DFT results

When a (100) slab of monoclinic Mo3W2Nb2 (space group C2/m, no. 12) (5.0 Å film) is calculated with vdW-DF-cx, the DOS within ~0.2 eV of E_F is 1.267 states/eV per atom. We ran MACE-MPA-0 (machine-learned potential) on Sb incorporated on the S sublattice (Sb_S) (next to 5 Pb and 1 Sr) in orthorhombic Pb3SrS4 (space group Cmmm, no. 65) (1 in 16) and found that its substitution energy E_sub is 1.90 eV. When a (11-20) slab of rhombohedral Cu2NiSr (space group R3m, no. 160) (10.3 Å film) is calculated with MS1 (remark: doubtful: it includes the strain energy of another functional's geometry), the specific surface energy is 1.10 J m-2. We ran GGA-PBEsol on the (010) surface of Rb2LiVS4 (space group Fddd) (13.0 Å film) and found that its conduction band minimum below the vacuum level is 3.94 eV. We ran GGA-PBEsol on rhombohedral Cu2AgCo2 (space group R3m, no. 160) and found that its DOS within ~0.4 eV of E_F is 0.918 states/eV per atom, its electron spin polarization in an energy window around E_F is -65.54 % and its maximum atom-resolved spin moment is 1.678 Bohr magnetons. When Ta incorporated on the Ca sublattice (Ta_Ca) in tetragonal La2MgCa (space group P4/mmm, no. 123) (1 in 8) is calculated with rMS-RPBEl, the DOS within ~0.4 eV of E_F is 1.224 states/eV per atom. We ran r²SCAN on Ir incorporated on the Sr sublattice (Ir_Sr) in tetragonal strontium orthostannate (space group P42/ncm, no. 138) (1 in 8) and found that its total spin moment per cell is 1.001 Bohr magnetons and its maximum atom-resolved spin moment is 0.659 Bohr magnetons. We ran r²SCAN on a neutral interstitial F atom (F_i) in tetragonal AlGa4P4As (space group I-4, no. 82) (30-atom cell, from the pure elements) and found that its energy of formation is -1.12 eV. We ran WC on a neutral Cu-on-In antisite in Cu2InAlO4 (space group Pmma) (32-atom cell) (remark: doubtful: the moment doesn't fit the electron count, so bands are partly filled on this k-mesh) and found that its total spin moment per cell is 1.577 Bohr magnetons and its maximum atom-resolved spin moment is 0.601 Bohr magnetons. We ran MACE-MPA-0 (machine-learned potential) on orthorhombic Al5As2P2Sb (space group Imm2, no. 44) and found that its bulk modulus is 82 GPa. When orthorhombic zirconium titanate (space group Pmc21, no. 26) is calculated with r²SCAN, the median photon energy of the optical transitions is 7.070 eV. When hexagonal Sn2V (space group P6222, no. 180) is calculated with GGA-PBEsol, the a-axis lattice constant is 5.216 Å, the lattice parameter c is 7.288 Å, the mass per unit volume is 8.366 g/cm³, the ⟨d_NN⟩ is 2.851 Å and the min. internuclear distance is 2.851 Å. We ran HSE on Ag2GeS3 (space group Imm2) and found that its a-axis lattice constant is 3.753 Å, its cell parameter along the b axis is 11.82 Å, its lattice parameter c is 6.075 Å, its mass per unit volume is 4.740 g/cm³, its ⟨d_NN⟩ is 2.323 Å and its min. internuclear distance is 2.162 Å. When Ag2GeS3 (orthorhombic, Cmc21) is measured, the density is 4.828 g/cm³ (calculated from lattice parameters, X-ray). When Si incorporated on the Ga sublattice (Si_Ga) in monoclinic Ga2La5 (space group C2/c, no. 15) (1 in 8) is calculated with r²SCAN, the substitution energy E_sub is -0.22 eV. We ran WC on a (11-20) slab of rhombohedral Al4CoRhRu2 (space group R3m, no. 160) (6.2 Å film) and found that its DOS within ~0.2 eV of E_F is 0.864 states/eV per atom. We ran vdW-DF-C09 on a (100) slab of monoclinic Cu3NiPt2 (space group C2/m, no. 12) (11.7 Å film) (remark: doubtful: the average over energy may be far from the value at the Fermi level itself, and can even change the other way) and found that its DOS within ~0.2 eV of E_F is 0.728 states/eV per atom.